Simulation summary

Helium interstitial migration in anatase (TiO$_2$) (path: the lowest for long-range travel, charge 0) was studied in DFT-r2SCAN (remark: not checked against measurements), where its lowest principal component of the activation elastic dipole tensor, transition state minus the orientation average of the ground state (positive if the crystal expands) equals -1.4 eV, its intermediate principal component of the activation elastic dipole, saddle point minus orientation-averaged ground state (positive if it expands the crystal) equals 2.2 eV and its max. principal value of the migration dipole tensor, transition state minus orientational average of the ground state (> 0 for expansion) equals 2.4 eV.

A hafnium-for-germanium substitution paired with a phosphorus-for-germanium substitution in α-quartz GeO$_2$ (charge 0, spin 1/2, about C1 symmetry, nucleus: O with 1 P at 1.53 Å and 1 Hf at 2.23 Å, 2.63 Å from the atom with the most spin) was studied in DFT-HSE06 (remark: this charge is never the stable one), where its atomic p spin population ρ$_p$ (PAW sphere) equals 0.050 electrons.

A vanadium-for-silicon substitution paired with a carbon monovacancy in 4H-SiC (P6$_3$mc) (on the C h site and the Si h site, net spin polarization 1 μB in the 0 charge state and 0 μB in the -1 charge state) was studied in DFT-r2SCAN (remark: the spin is unsure; such barriers missed their lab check, and real ones can be far lower), where its classical electron capture barrier at charge 0 from the configuration coordinate diagram equals 0.33 eV, its Marcus-theory energy barrier to electron capture, initial charge 0 equals 0.37 eV and its nonradiative hole capture barrier in the Marcus approximation, charge state -1 before capture equals 0.32 eV.

Within DFT-r2SCAN, a chlorine-for-oxygen substitution in bixbyite Y$_2$O$_3$ (net spin moment: 1 μB for charge 0, 2 μB for charge -1) is found to have a total mass-weighted distortion ΔQ (0/-1) of 2.77 amu^½ Å and a largest atom displacement on changing charge state, 0/-1 of 0.15 Å.

Within HSE06-D3(BJ)//r2SCAN+rVV10 with a CCSD(T) cluster correction, the reaction O-H* + GaCl3 → O-GaCl2* + HCl (first ligand exchange) on α-cristobalite SiO$_2$(101) with a single-silanol surface concentration of 4.9 × 10¹⁴ cm⁻² (computational cell spanning 1.63 nm^2) (remark: r2SCAN+rVV10 missed its lab check on barriers) is found to have a reaction barrier with respect to the adsorbed initial state of 0.92 eV, a relative energy of the TS (separated reactants = 0) of -0.41 eV and a reverse energy barrier from the product state before desorption of 0.60 eV.

Within RPBE//r2SCAN+rVV10, S-covered Rh(100) at a coverage of 7.0 S atoms/nm², starting from the clean surface (in-plane supercell area: 1.15 nm2) (remark: its electronic state is in doubt; r2SCAN+rVV10 missed its lab check on level shifts; r2SCAN+rVV10's magnetism here may be an artefact) is found to have a Φ of 4.94 eV and a work-function difference, modified minus unmodified surface of 0.02 eV.

A Ga atom (bonded to 4 O; 3.14 Å from the defect) at an O vacancy holding two H (charge 0; as two H on metals; the missing O was bonded to 1 In and 2 Ga; nearest metals Ga at 1.8 Å, In at 2.2 Å, Ga at 2.4 Å, Ga at 3.4 Å and Ga at 3.8 Å) in non-crystalline In–Ga–Zn oxide with [In]:[Ga]:[Zn] = 2:3:1 was studied in DFT-r2SCAN (remark: not checked against measurements; a learned potential made the glass; with the core hole its sign may differ), where its initial-state contribution to the Ga 1s binding energy shift from the average over Ga atoms in the defect-free film equals -0.06 eV and its initial-state gallium 1s core-electron binding energy minus that of the same atom without the defect equals -0.17 eV.

A platinum-for-gallium substitution in cubic GaAs (charge 0, spin 3/2, about Td symmetry, nucleus: Pt with 4 As at 2.44 Å, part of the defect and with the most spin) was studied in DFT-HSE06 (remark: transition-metal guests' couplings missed their lab check; the ground state is unsure; the orbital term is left out, and may be large), where its anisotropic ¹⁹⁵Pt hyperfine coupling constant b (A∥ = a + 2b) equals 0.00 MHz.

Within PBE0-D3(BJ) on r2SCAN+rVV10 geometries, the reaction Si-C + H2S → Si-SH + H-C of one molecule with one Si-C bond in non-crystalline SiC hydrogenated to 42 at.% H (cell formula Si$_{40}$C$_{44}$H$_{60}$) (lowest value found among bonds of this type) (remark: barely checked against measurements; the glass is a bond-switching model; probably about 0.2 eV too low, to judge by coupled cluster on molecules) is found to have a saddle-point energy (isolated molecule + pristine glass taken as zero) of 1.23 eV.

Within TASK on r2SCAN geometries, MgZnO$_2$ (Pmc2₁) with 6.25% Si substitution for Zn (1.3×10²¹ cm⁻³) (ordered alloy supercell, periodic charge-neutral doping, pristine r2SCAN lattice constants, SOC not included) (remark: not checked against measurements) is found to have a number of free electrons donated by each dopant atom of 2.

Within DFT-r2SCAN, a pair of boron and hydrogen interstitials in Ru (P6$_3$/mmc) (supercell size: 96 sites) is found to have a B–H distance in the lowest-energy configuration found of 4.26 Å.

substitutional Pd on the Ta site in amorphous Cu$_{50}$Ta$_{50}$ (averaged over sites) was studied in DFT-r2SCAN (remark: not checked against measurements; a learned potential made the glass; only 2 sites gave a value; sites were chosen for an easy hop of the host's atom), where its binding energy to a neighboring Ta vacancy (positive = attractive) equals -0.12 eV and its migration barrier into a neighboring Ta vacancy equals 0.66 eV.

An aluminum-for-indium substitution paired with a gallium-for-indium substitution in bixbyite In$_2$O$_3$ (charge +1, spin 1/2, on the In site with 6 O at a mean 2.18 Å and the In site with 6 O at a mean 2.19 Å, about C1 symmetry, nucleus: Ga with 5 O at 1.91 to 2.06 Å, part of the defect, 2.71 Å from the atom with the most spin) was studied in PBEsol on HSE06 geometries (remark: the sign means little, as η is near 1), where its ⁶⁹Ga quadrupole coupling constant equals -15.3 MHz.

ZrHF$_3$ on aluminum-terminated D0₂₃-structured ZrAl$_3$(110) was studied in optB88-vdW//rev-vdW-DF2 (remark: the same calculation in rev-vdW-DF2 missed its lab check), where its ΔE$_f$ (vs. Zr(s), HF(g), H$_2$(g)) equals -7.11 eV.

zinc blende GaN with Cr on 8.33% of the cation sites (stress-free, one quasi-random Ga44Cr4N48 cell) was studied in r2SCAN+rVV10, where its Ga effective coordination number equals 4.0, its average bond distance of Ga to its bonded neighbors equals 1.945 Å, its Cr effective coordination number equals 4.0, its average bond distance of Cr to its bonded neighbors equals 1.949 Å, its N effective coordination number equals 4.0 and its average bond distance of N to its bonded neighbors equals 1.945 Å.

In on W's site at the 1/2⟨111⟩ 71° mixed dislocation in W (Im-3m) (Burgers vector 1/2⟨111⟩, line along ⟨111⟩, glide plane (110), one defect per 8.2 Å of line) was studied in DFT-PBEsol, where its bulk value of the shortest In bond length equals 2.79 Å and its net charge on the indium atom from Löwdin population analysis, in the bulk equals -0.75 e.

Within r2SCAN+rVV10, a free-standing TiO$_2$(110) thin film (rutile, P42/mnm, 6 cation layers) (2×1, bare, 1 Zn for Ti and 1 O vacancy per cell (38 Å²), dopants in the cation layer just beneath the outermost one) (remark: not checked against measurements) is found to have a mean Zn ECoN of 4.7, a mean Zn–ligand bond length of 1.981 Å, an average Bader charge of Zn of 1.36 e, a d$_{min}$(Zn–V_O) of 2.06 Å and an avg. bond-vector change (far from dopants) of 0.01 Å.

Within DFT-HSE06, an O vacancy near the interface of HfO2/SiO2 on Si0.75Ge0.25(001) strained to Si (1.2 Å into the amorphous SiO2 from interface 1, the upper (001) face of Si0.75Ge0.25 against SiO2, total charge 0, reaction: Si-Si + H2O → Si-OH + H-Si) (remark: one path at one site in one model; may include a change elsewhere in the stack; not checked against measurements) is found to have an initial-state energy on the reaction path, measured from the bare neutral site and isolated H$_2$O of -0.07 eV, an apparent reaction barrier measured from the isolated neutral site and gaseous H$_2$O of 0.50 eV and an E$_{FS}$ relative to neutral site + H$_2$O(g) of -2.13 eV.

Within DFT-HSE06, antimony at a substitutional site paired with tellurium at a substitutional site in diamond cubic Si (Fd$\bar{3}$m) (charge 0, spin 1/2, about C3v symmetry, nucleus: Si with 4 Si at 2.35 to 2.36 Å, 3.87 Å from the atom with the most spin, mean of 3 alike) (remark: the cell is far too small for this state) is found to have a net spin within the atom's Voronoi cell of 0.011 electrons, a s-orbital spin population in the atom's PAW sphere of 0.001 electrons, an atomic p spin population ρ$_p$ (PAW sphere) of 0.001 electrons and an integrated d spin density inside the atomic PAW sphere of 0.001 electrons.

Gd on Ga's site in ZnInGaO4 (R3m) (ordered model, neutral, 1e20 defects/cm³, averaged over directions) was studied in HSE06 (partly with r2SCAN force constants) + T-matrix and Boltzmann transport (remark: the same calculation in r2SCAN missed its lab check; the real, disordered material conducts heat much less well; probably a little high, from the phonon mesh), where its relative decrease in lattice thermal conductivity κ$_L$ at room temperature equals 20 % and its defect contribution to the thermal resistivity at room temperature equals 9.9 m K/kW.

Within RPBE on r2SCAN geometries, vacancy-assisted gallium migration in vanadium nitride VN (P$\bar{6}$m2) (N-site substitutional–vacancy pair, vacancy also on the N site) (remark: not checked against measurements; a structure wasn't relaxed in its final electronic state) is found to have a solute–vacancy binding energy (positive = attractive) of 0.50 eV.

Within rev-vdW-DF2//r2SCAN+rVV10, the etch step (*N)3Si(NH2) + HF(g) + HF(g) → (*N)3SiF + HF(g) + NH3(g) (HF replacing NH2, with a second HF as the proton's relay) on amorphous Si3N4 with 4.3 NH2 and 4.3 NH per nm² (site with one Si atom initially bonded to four N atoms (1.73, 1.73, 1.79, 1.79 Å), 1.16 nm² surface cell) (remark: r2SCAN+rVV10 missed its lab check on barriers; a higher saddle may lie on the way; its edge-sharing tetrahedra may be unusually reactive; one patch of a glass that a learned potential made; one site of one small amorphous model; the saddle covers only a later part of the step; the surface is metastable, as it has a lower form) is found to have an energy barrier from the adsorbed state of 0.75 eV, a transition-state energy vs. reactants at infinite separation of -1.05 eV and an overall barrier including desorption (largest rise from any state to a later one) of 0.88 eV.

a parallel-plate capacitor of wurtzite-type Al$_{0.86}$B$_{0.14}$N(0001) with both Pt(111) plates grounded (sharp-interface monodomain model, 8 cation planes, ordered supercell with zigzag minority-cation chains, Pt (fcc, Fm-3m) strained to the film's in-plane cell) was studied in TASK on r2SCAN+rVV10 geometries (remark: the same calculation in HSE06 missed its lab check; an electrode reconstructed), where its electron Schottky barrier height with polarization pointing away from the interface equals 4.72 eV, its E$_C$ − E$_F$ at the interface that the polarisation points towards equals 4.68 eV, its hole Schottky barrier height with polarization pointing away from the interface equals 1.44 eV and its hole SBH at the interface on the head side of the polarization vector equals 1.48 eV.

An iron-for-gallium substitution paired with a germanium-for-gallium substitution in wurtzite GaN (net spin moment: 5 μB for charge +1, 4 μB for charge 0) was studied in HSE06 + one-dimensional multiphonon theory (remark: other routes probably dominate; such values missed their lab check badly, and real capture can be far faster), where its direct multiphonon hole capture cross-section at 450 K, charge state 0 equals 6.8e-24 cm², its nonradiative hole capture coefficient at room temperature, direct multiphonon emission, for a centre initially in charge state 0 equals 1.4e-17 cm³/s and its local Arrhenius activation energy of the cross-section for capturing a hole at charge 0, near 300 K equals 0.07 eV.

Within DFT-HSE06, Ga vacancy (V_Ga) near the heterojunction of pseudomorphic Al$_{0.5}$Ga$_{0.5}$N with GaN(0001) (1.6 Å deep on the Al$_{0.5}$Ga$_{0.5}$N side of interface 1 with Ga-polar (0001) GaN, 4 N neighbours) (remark: one site in one model; this method missed its lab check) is found to have a defect transition level above the valence band of GaN for charge 0 → -1, without lattice relaxation after the transition of 1.99 eV, an energy gained by relaxing the defect in charge state -1 from the geometry of charge state 0 of 0.63 eV, a defect transition level above the valence band of GaN for charge -1 → 0, without lattice relaxation after the transition of 0.82 eV, an energy gained by relaxing the defect in charge state 0 from the geometry of charge state -1 of 0.55 eV and a mass-weighted distortion ΔQ (0/-1) of 1.9 amu^½ Å.

Within r2SCAN on r2SCAN+rVV10 geometries, a C atom (in CH3; bonded to 3 H, and to Si of the surface) of reacted Pt(MeCp)Me3 (split into C8H13Pt (on Ge and Si) and CH3 (on Si)) on bare Si0.5Ge0.5(100), with buckled dimers (p(2×2)) (coverage 0.82 per nm²) (remark: one random arrangement of the alloy; other products may be lower) is found to have a ground-state q$_{Bader}$(C) of -0.71 e, a final-state Bader charge of C, including the core-hole charge of -1.38 e and a ΔN$_{Bader}$ of the adsorbate (core-hole state minus ground state, overestimates charge transfer) of 0.28.

Within DFT-HSE06, an adsorbed nickel atom on freestanding single-layer MoS$_2$ (2H phase) under a biaxial tensile strain of 2% (remark: a hybrid suits the metal reservoir poorly; not checked against measurements) is found to have a zero-charge defect formation energy, bulk fcc nickel reservoir of 1.41 eV.

A surface Hf atom (bonded to 6 O; 2.3 Å below the adsorbate-free surface's top heavy atom) beside intact adsorbed Hf(NEtMe)4 on hydroxylated monoclinic HfO2(-111), with 2.3 terminal OH, 2.3 bridging OH and 2.3 H2O per nm² (coverage 0.76 per nm²) was studied in r2SCAN on r2SCAN+rVV10 geometries (remark: at best metastable, as a reacted form is lower; a bond of the surface opens), where its ground-state q$_{Bader}$(Hf) equals 2.61 e and its final-state Bader charge of Hf, including the core-hole charge equals 2.75 e.

Within DFT (LDA), a bilayer of GaSe-type GaInS2 (S-Ga-In-S from the bottom) on GaSe sliding from AbbA BccB to AbbA CaaC stacking (sites lettered from the bottom, anions in capitals, strained to a common lattice) (remark: not checked against measurements; the LDA lacks long-range dispersion) is found to have an interlayer binding energy (in AbbA BccB stacking) of 9.06 meV/Å².

The ligand transfer F* + GeCl4 → Cl* + GeFCl3, which hands Cl to a top Sc atom (originally bonded to 5 F) on (100) ScF$_3$ at the fivefold site (in-plane supercell area: 1.62 nm2) was studied in RPBE//r2SCAN+rVV10 (remark: not checked against measurements), where its adsorption energy before reaction (negative if bound) equals 0.88 eV, its energy of reaction between the separated reactants and the separated products equals 0.42 eV, its final-state energy before desorption, relative to the separated reactants equals 0.68 eV and its energy of the desorbed gaseous product relative to its adsorbed state equals -0.26 eV.

Within DFT-r2SCAN, an O atom (neighbours Ga at 1.88 Å (which has 5 O), Zn at 1.98 Å (4 O), In at 2.12 Å (6 O), Ga at 2.22 Å (5 O)) in non-crystalline In–Ga–Zn oxide with [In]:[Ga]:[Zn] = 3:2:1 (defect-free, melt-quenched sample 4) (remark: not checked against measurements; a learned potential made the glass) is found to have an initial-state contribution to the O 1s binding energy shift from the average over O atoms in the defect-free film of -0.09 eV.

Within DFT-r2SCAN, a Ga atom (with a share of the trapped electrons; neighbours O at 1.88, 1.88 and 1.89 Å; nearest metal In at 2.61 Å; 3.06 Å from the defect) at interstitial H (charge -1; as a hydroxyl; nearest metals Ga at 2.3 Å, In at 2.5 Å, In at 2.5 Å, In at 2.8 Å and Ga at 3.1 Å) in amorphous In-Ga-O with In:Ga = 1:2 (remark: such values missed their lab check; a learned potential made the glass; metals trap two of the electrons, and in HSE06 such forms are almost never as stable as charge +1; includes a lasting rearrangement of the glass) is found to have a quadrupole interaction constant C_Q of the ⁷¹Ga nucleus of 27.9 MHz and an electric-field-gradient (EFG) asymmetry η of 0.35.